r2SCAN+U predicts that KNaMnO₂ (space group Cccm, orthorhombic) has a bulk modulus of 57 GPa.
r²SCAN gives barium tetraborate (space group Pnma, orthorhombic) a bulk modulus of 174 GPa.
r2SCAN+U predicts that CaMn₂(P₂O₇)₂ (space group P1, triclinic) has a bulk modulus of 49 GPa.
r²SCAN predicts that ZnGeN2 (space group I-42d) has a bulk modulus of 187 GPa.